First-principles data

Compound  System  Functional  Remark  Bader charge of Ta (ground state) [e]  Bader charge of Ta (with the core hole, counting its charge) [e]
bare cubic TaN(100), distorted  surface Ta atom (bonded to 5 N and H, and to C of the adsorbate; 0.6 Å below the adsorbate-free surface's top heavy atom; one of 2 alike) beside intact adsorbed AlEt3, coverage 0.65 per nm²  r2SCAN on r2SCAN+rVV10 geometries  the thin slab distorts; the surface is metastable, as it has a lower form  1.72  1.21